MACE-MPA-0 (machine-learned potential) predicts that orthorhombic PtCuAl2 (#44) has an enthalpy of formation of -0.52 eV per atom.